Computed values

crystal	space group	functional	density of states at the Fermi level [per eV per atom]
Pt1 Te5	Cmmm	r²SCAN+rVV10	0.24
Cu1 Pt3 Zn6	P2_1/m	DFT-r2SCAN	0.27
Ge2 Ni8 Si1	Immm	DFT-r2SCAN	0.42
La1 Ni1 Pd1 Sn2	P4/nmm	DFT-r2SCAN	0.56